First-principles data

Crystal, Space group, System, Functional, Remark, Result
In4Mg4Sn, I4/mmm, -, HSE06, -, density of states within about 0.4 eV of the Fermi level 0.352 states/eV per atom
Zr2FePt9, P4/mmm, -, r2SCAN, not the ground state, density of states within about 0.4 eV of the Fermi level 0.480 states/eV per atom; spin polarisation near the Fermi level -25.42 %; largest spin moment on one atom 3.707 μB
Ba3Fe2NbO9, P-3m1, -, WC, -, density of states within about 0.4 eV of the Fermi level 0.232 states/eV per atom; spin polarisation near the Fermi level -35.12 %; largest spin moment on one atom 3.289 μB
Ti4CoPt3Si4, Pm, "Pd substituting for Pt (site 2 of 3), 1 in 6", LDA, -, density of states within about 0.4 eV of the Fermi level 0.601 states/eV per atom
Pd5SiSn, P4/mmm, "neutral Pd vacancy (12-fold site), simulation box of 28 atoms", SCAN+rVV10, -, density of states within about 0.4 eV of the Fermi level 0.242 states/eV per atom
C7NTa4Ti4, C2/m, dopants on nearby sites, r2SCAN+SOC, -, density of states within about 0.4 eV of the Fermi level 0.287 states/eV per atom
FPb3Sr5, Fmmm, "O atom occupying a F lattice site, 1 of 4 replaced", r2SCAN, -, density of states within about 0.4 eV of the Fermi level 0.586 states/eV per atom
Ca7Sn2GeN2, Cmmm, -, r2SCAN+SOC, -, density of states within about 0.4 eV of the Fermi level 0.167 states/eV per atom
CRh3Sm, R-3m, "Hf atom occupying a Sm lattice site, 1 of 7 replaced", PBEsol, -, density of states within about 0.4 eV of the Fermi level 1.517 states/eV per atom; spin polarisation near the Fermi level 77.25 %; net spin moment of the cell 31.78 μB; largest spin moment on one atom 5.226 μB
C5Ta2WZr2, C2/m, -, r2SCAN+rVV10+SOC, -, density of states within about 0.4 eV of the Fermi level 0.266 states/eV per atom
TiAl2, I41/amd, "Pd substituting for Al (next to 8 Al and 4 Ti), 12.5% Pd", PBEsol, -, density of states within about 0.4 eV of the Fermi level 0.554 states/eV per atom
HgPb3Sn2Te6, Pm, -, HSE06, "doubtful: the average over energy may be far from the value at the Fermi level itself, and can even change the other way", density of states within about 0.4 eV of the Fermi level 0.125 states/eV per atom
Al2InTi3, P4/mmm, "Nb atom occupying a Ti lattice site (next to 8 Al and 4 Ti), 1 of 12 replaced", r2SCAN, -, density of states within about 0.4 eV of the Fermi level 0.742 states/eV per atom
Mo5NbPt2, P-4m2, "neutral Pt vacancy, simulation box of 32 atoms", r2SCAN+SOC, -, density of states within about 0.4 eV of the Fermi level 0.974 states/eV per atom
NbTa5W6, Immm, "neutral W vacancy (next to 1 Nb and 7 Ta), simulation box of 24 atoms", OFR2, -, density of states within about 0.4 eV of the Fermi level 0.880 states/eV per atom
Ru2PO5, I41/amd, -, N12, -, density of states within about 0.4 eV of the Fermi level 0.215 states/eV per atom